Simulation summary

crystal; space group; case; functional; remark; result
monoclinic hafnium(IV) oxide; P2_1/c, #14; aluminum at the hafnium position adjacent to hydrogen in an interstitial position, net spin 1 μB at charge +1 and 0 μB at charge 0; r2SCAN; "the same atoms are lower as another defect; one charge would lose its carrier to a band; such values missed their lab check"; "effective vibrational quantum ħΩ at charge +1 along the generalized coordinate Q between charge states +1 and 0 23 meV; E_rel (q = 0, from the q = +1 geometry) 0.95 eV; S (q = 0, from the q = +1 geometry) 24; effective vibrational quantum ħΩ at charge 0 along the generalized coordinate Q between charge states +1 and 0 32 meV; photoluminescence linewidth at 0 K for recombination of a conduction-band electron with the defect in charge state +1 0.53 eV"
InGaZnO4; P2/m; Se on O's site, with its cations ordered, on the O site with 2 Ga + 2 Zn neighbours at a mean 2.03 Å, net spin 0 μB at charge +2 and 1 μB at charge +1; r2SCAN; "one charge is never the lowest (negative U); one vibration describes it poorly; such values missed their lab check"; "effective vibrational quantum ħΩ at charge +2 along the generalized coordinate Q between charge states +2 and +1 29 meV; effective vibrational quantum ħΩ at charge +1 along the generalized coordinate Q between charge states +2 and +1 19 meV"
monoclinic zirconium(IV) oxide; P2_1/c, #14; sulfur at the oxygen position, on the O site with 3 Zr neighbours at a mean 2.09 Å, net spin 1 μB at charge +5 and 0 μB at charge +4, in a metastable form at charge +4; r2SCAN; "it has rearranged away from the named sites; one charge is never the lowest (negative U); an unsure charge correction; one charge would lose its carrier to a band; such values missed their lab check"; "effective vibrational quantum ħΩ at charge +5 along the generalized coordinate Q between charge states +5 and +4 34 meV; E_rel (q = +4, from the q = +5 geometry) 1.08 eV; S (q = +4, from the q = +5 geometry) 24; effective vibrational quantum ħΩ at charge +4 along the generalized coordinate Q between charge states +5 and +4 39 meV; photoluminescence linewidth at 0 K for recombination of a conduction-band electron with the defect in charge state +5 0.55 eV"